Ra3Fe4O9 in Im-3 by r²SCAN+U => max. atomic moment 4.04 Bohr magnetons, magnetization 0.10 T, energy gain of the FM state over the most stable alternative spin configuration -245 meV per magnetic atom